{"compound": "MgTiAu4", "space_group": "P4/mmm", "system": "(110) surface, 4.8 Å film", "method": "HSE12s", "workfunction [eV]": 4.5}